Simulation summary

MACE-MPA-0 (machine-learned potential) gives a nanosheet of GeSSe (both in-plane lattice constants changed by +3%) a lowest zone-centre optic mode frequency (negative when imaginary) of 118.5 cm-1.

PET-OMat-S (machine-learned potential) predicts that ordered Hg0.2Mg0.8Te in I-4 has a lowest zone-centre optic mode frequency (negative when imaginary) of 35.10 cm-1.

PBE+D3(BJ) gives TaSSe in P3m1 a lowest zone-centre optic mode frequency (negative when imaginary) of 154.1 cm-1.

PBE predicts that CuSb2Au in Cmmm has a lowest zone-centre optic mode frequency (negative when imaginary) of -38.72 cm-1.

WC predicts that a nanosheet of WSSe has a lowest zone-centre optic mode frequency (negative when imaginary) of 195.4 cm-1.

PBEsol predicts that Ga3AlAs4 in P-4m2 (-1% biaxial strain in the (001) plane) has a lowest zone-centre optic mode frequency (negative when imaginary) of 63.81 cm-1.

LDA predicts that CsBa2PI2 in P-6m2 (at the lattice parameters of CsBa2PBr2) has a lowest zone-centre optic mode frequency (negative when imaginary) of 52.10 cm-1.

PBE gives TlI-type TlCl a lowest zone-centre optic mode frequency (negative when imaginary) of 20.85 cm-1, an average high-frequency dielectric constant of 4.316 and a long-wavelength refractive index n_∞ averaged over polarisation directions of 2.077. Measurements on TlCl (CsCl type, Pm-3m) find an electronic permittivity of 5.1 (infrared reflectivity oscillator fit). Measurements on TlCl (Pm-3m) find a refractive index of 2.247 (at 589 nm, 298 K).

PBEsol gives 2H-SiC in P63mc (+1.5% biaxial strain in the (0001) plane) a lowest zone-centre optic mode frequency (negative when imaginary) of 252.9 cm-1.

PBE+D3(BJ) predicts that InS in C2/m (on the lattice of InSe) has a lowest zone-centre optic mode frequency (negative when imaginary) of 64.90 cm-1.

PBE+D3(BJ) predicts that ordered Mg0.6Zn0.4Se in Immm has a lowest zone-centre optic mode frequency (negative when imaginary) of -35.02 cm-1.

SevenNet-0 (machine-learned potential) gives CaTiO2Te in P3m1 (sheared by +4.5% between the [0001] and [1-100] axes) a lowest zone-centre optic mode frequency (negative when imaginary) of 21.77 cm-1.

MACE-MPA-0 (machine-learned potential) predicts that ordered Mg0.5Zn0.5SnO3 in R3 has a lowest zone-centre optic mode frequency (negative when imaginary) of 113.3 cm-1.

PBE+D3(BJ) predicts that Sb2Se2Te in R-3m (uniaxial strain ∥ [1-100]: -1%) has a lowest zone-centre optic mode frequency (negative when imaginary) of 58.19 cm-1.

Stillinger-Weber (force field) gives Zn3SeTe2 in Imm2 a lowest zone-centre optic mode frequency (negative when imaginary) of 76.57 cm-1.

LDA predicts that ordered Ta0.5Nb0.5P in Pmm2 has a lowest zone-centre optic mode frequency (negative when imaginary) of 121.5 cm-1.